bare TiN(100), reaction [C8H17O3P]H* + MoCl5 → [C8H17O3P]MoCl4* + HCl at a full inhibitor layer of octylphosphonic acid (bound by OctPO3H2 → PC8H18O3* + ½ H2; 5.0 per nm²), less one molecule per cell,, 1.78 nm² cell; rev-vdW-DF2//r2SCAN+rVV10 (remark: not checked against measurements; an unconfirmed saddle; the adsorbed precursor is ionized, so this holds only at about one per cell); activation energy Ea referenced to the adsorbed state: 1.79 eV